First-principles data

[r2SCAN+D3(BJ)] orthorhombic GaAlO3 (space group #36): ΔEf = -2.65 eV per atom
[DFT (LDA)] hexagonal WTa3Se8 (space group #187): ΔEf = -0.78 eV per atom